First-principles data

According to DFT (r2SCAN), the Mg_Al defect in cubic Al3Sc (space group Pm-3m) (remark: not checked against measurements) has a formation energy relative to the most stable Mg site in the extreme Al-rich limit, where a native defect has zero formation energy of 0.81 eV, a formation energy relative to the most stable Mg site in the extreme Sc-rich limit, where a native defect has zero formation energy of 0.00 eV and a defect formation energy relative to the lowest-energy Mg site, with chemical potentials halfway between their extremes of 0.00 eV.
At the r2SCAN+rVV10//rev-vdW-DF2 level, the reaction SiHF* → SiH* + F* on Mo(111) (remark: not checked against measurements) shows a ΔE of reaction with adsorbates at infinite separation of -0.30 eV.
At the r2SCAN+rVV10 level, a polar Pca2_1 ZrO2(001) slab between two RuAl(110) electrodes held at the same potential (8-cation-layer film, RuAl (CsCl structure) strained to the film lattice, abrupt monodomain model, polarization referenced to the cubic fluorite phase and pointing from the first layer to the last) (remark: not checked against measurements) shows an average cation charge from Bader analysis in cation layer 7 of 2.68 e and an average cation charge from Bader analysis in cation layer 8 of 2.35 e.
According to transition-state theory on optB88-vdW//r2SCAN+rVV10, the reaction O-H* + MoO2Cl2 → O-MoO2Cl* + HCl at a full inhibitor layer of HCOOH (bound by HCOOH + OH* → CHO2* + H2O; 4.1 per nm²), less one molecule per cell, on amorphous SiO2 with 4.1 OH per nm² (1.45 nm² cell, gas at 10 Pa) (remark: not checked against measurements; one patch of a glass that a learned potential made; the slab has a lower form; with estimated vibrations) has a log10(net TOF / s⁻¹) at 250 °C, without competing reactions of -3.4, a log10(net TOF / s⁻¹) at 400 °C, without competing reactions of -2.8 and a log10(net TOF / s⁻¹) at 550 °C, without competing reactions of -2.4.
At the DFT (r2SCAN) level, the Sb_Zr defect in zircon (O4SiZr) shows a nearest-neighbor Sb-O distance (charge state +1) of 2.05 Å and an off-center displacement of Sb (charge state +1) of 0.00 Å.
According to harmonic transition-state theory on RPBE//rev-vdW-DF2, the surface reaction Al(C2H5)3* + TiI4* → Al(C2H5)3I* + TiI3* on the Al-terminated γ-TiAl(110) surface (remark: only an estimate, as no saddle converged) has a base-10 logarithm of the per-site reverse rate constant in s⁻¹ at 300 °C and unit coverages of 1.7.
At the r2SCAN on HSE06 geometries level, a vacancy of O in α-Al2O3 (space group R-3c) (charge -1, spin 1/2, about C1 symmetry, nucleus: Al with 5 O at 1.83 to 2.05 Å, 3.61 Å from the atom with the most spin) (remark: this charge is never the stable one) shows a ²⁷Al quadrupolar coupling constant of -9.35 MHz and a spin density integrated over the atom's Voronoi cell of 0.215 electrons.
At the scalar-relativistic ωB97M-V level, a free pair of neutral chlorine and potassium atoms (lowest-energy state found, with respect to the isolated atoms) (remark: not checked against measurements) shows an interaction energy at a separation of 0.45 Å of 1020.0 eV, an interaction energy at a separation of 0.5 Å of 770.6 eV, an interaction energy at a separation of 0.6 Å of 473.3 eV, an interaction energy at a separation of 0.7 Å of 313.2 eV, an interaction energy at a separation of 0.8 Å of 208.0 eV and an interaction energy at a separation of 0.9 Å of 135.3 eV.
According to DFT (r2SCAN), the Ru(0001)/O/Ru(0001) sandwich (hcp Ru, 45.6 O atoms per nm²) (sequence from the lowest layer up, close-packed atomic rows parallel to each other) (remark: an idealized interface; a lower structure may exist) has an average Bader charge per O atom in the interlayer of -0.94 e and a min. O-Ru interatomic distance, d_min of 1.91 Å.
At the HSE06 on r2SCAN+rVV10 geometries level, tetragonal (P42/nmc) ZrO2 with Er on 12.5% of the cation sites and compensating vacancies on 3.12% of the O sites (stress-free, one quasi-random Zr28Er4O62 cell) (remark: not checked against measurements; 4f levels left out) shows a theoretical electronic band gap (counting any defect levels) of 5.5 eV.
According to LAK with a full core hole on r2SCAN geometries, an O atom (neighbours Ga at 1.85 Å (which has 4 O), In at 2.07 Å (4 O), In at 2.16 Å (5 O); 2.84 Å from the defect) at an O vacancy (charge +2; the missing O was bonded to 1 In, 1 Ga and 1 Zn; nearest metals Ga at 1.8 Å, Zn at 1.8 Å, In at 2.2 Å, Zn at 2.8 Å and Zn at 3.3 Å) in InGaZnO4 (amorphous, low density, 5.53 g/cm³) (broadened by 1 eV, energy scale aligned to the experimental peak of ZnO) (remark: not checked against measurements; a learned potential made the glass) has a X-ray absorption cross-section σ at O K-edge peak 1 of 4 of 0.83 Mb, an O K-edge XAS peak cross-section (peak 2 of 4) of 0.83 Mb, a maximum cross-section of the 3rd of 4 peaks in the O K-edge absorption spectrum of 0.50 Mb and an O K-edge absorption cross section at the 4th of 4 peaks of 0.43 Mb.
At the scalar-relativistic r2SCAN level, a free pair of neutral lithium and ruthenium atoms (lowest-energy state found, classical scattering from the repulsive branch, Ru incident on Li at rest, as a function of laboratory energy) (remark: not checked against measurements) shows a Sn at 1556 eV of 354 eV Å², a Sn at 4669 eV of 565 eV Å², a Sn at 15563 eV of 831 eV Å² and a Sn at 46690 eV of 969 eV Å².